## AlPt (P4/mmm, tetragonal)
PBEsol results
DOS within ~0.2 eV of EF: 0.332 states/eV per atom
Fermi velocity averaged over the Fermi surface: 10.12 10⁵ m/s

## CoFe5 (Amm2, orthorhombic), uniaxial [100] strain of +1.6%
HSE06 results
DOS within ~0.2 eV of EF: 0.420 states/eV per atom
degree of spin polarisation around EF: -52.02 %
largest single-site spin moment (m_max): 2.946 Bohr magnetons

## Mn2CoSi (I4/mmm, tetragonal)
r2SCAN results
remark: doubtful
DOS within ~0.2 eV of EF: 0.314 states/eV per atom
degree of spin polarisation around EF: 97.46 %
largest single-site spin moment (m_max): 3.417 Bohr magnetons
element-resolved orbital moment for the most magnetic element: 0.021 Bohr magnetons

## ordered Cs0.5Rb0.5Cu2As (Pmm2, orthorhombic)
HSE06 results
DOS within ~0.2 eV of EF: 0.056 states/eV per atom

## Ni5Al3 (Cmmm, orthorhombic)
SG4 results
DOS within ~0.2 eV of EF: 0.478 states/eV per atom

## Cu3Au-type PdCu3, uniaxial [111] strain of -1%
PBEsol results
DOS within ~0.2 eV of EF: 0.373 states/eV per atom
Fermi velocity averaged over the Fermi surface: 6.935 10⁵ m/s
strain energy: 0.890 meV/atom
uniaxial normal stress (compression negative): -2.252 GPa

## Fe2Co3In (C2/m, monoclinic)
PBEsol results
DOS within ~0.2 eV of EF: 0.810 states/eV per atom
degree of spin polarisation around EF: -53.26 %
largest single-site spin moment (m_max): 2.600 Bohr magnetons

## TiNb3CN3 (R3m, rhombohedral)
rev-vdW-DF2 results
DOS within ~0.2 eV of EF: 0.359 states/eV per atom

## WSTe (P2/m, monoclinic), constrained to the TiSTe lattice
PBEsol results
DOS within ~0.2 eV of EF: 0.457 states/eV per atom

## MoRu5 (Cmmm, orthorhombic), at 3 GPa
PBEsol results
DOS within ~0.2 eV of EF: 1.071 states/eV per atom

## rock-salt InTe
PBEsol results
DOS within ~0.2 eV of EF: 0.451 states/eV per atom
Fermi velocity averaged over the Fermi surface: 10.31 10⁵ m/s

## Hg2PoTe (P4/mmm, tetragonal)
r²SCAN+SOC results
DOS within ~0.2 eV of EF: 0.561 states/eV per atom
Fermi velocity averaged over the Fermi surface: 6.851 10⁵ m/s

## Y3Pd (Cmcm, orthorhombic), at 6 GPa
r2SCAN results
DOS within ~0.2 eV of EF: 1.040 states/eV per atom

## Nb4Zn (Fmmm, orthorhombic), constrained to the Nb4Au lattice
BLYP results
DOS within ~0.2 eV of EF: 0.977 states/eV per atom

## MgCuSTe (P4/mmm, tetragonal), at 4.5 GPa
MS-B86bl results
DOS within ~0.2 eV of EF: 0.387 states/eV per atom
Fermi velocity averaged over the Fermi surface: 5.507 10⁵ m/s

## La2Au4Zn2AlGa (C222)
r2SCAN results
remark: doubtful: the k-mesh, or the interpolation on it, may be too coarse
DOS within ~0.2 eV of EF: 0.605 states/eV per atom